Calculated properties

Boltzmann equation in r2SCAN gives Y4Mg3In14Sn3N24 [#143] a wave-like tunneling fraction of the lattice thermal conductivity at 300 K from the Boltzmann transport equation with r2SCAN of 6.00 % and an average relative linewidth ⟨Γ/ω⟩ at 300 K from the r2SCAN phonon Boltzmann equation of 1.10 %.